Calculated properties

compound & space group & method & C33 [GPa] & C44 [GPa] & Poisson's ratio (Hill) & longitudinal wave velocity of the polycrystalline aggregate [km s⁻¹] & aggregate shear-wave velocity VS [km s⁻¹] & Debye temperature derived from elastic moduli [K] \\
\hline
Ca2 N2 Zn1 & I4/mmm & GGA-PBEsol & 238.4 & 28.95 & 0.268 & 6.434 & 3.622 & 479.0 \\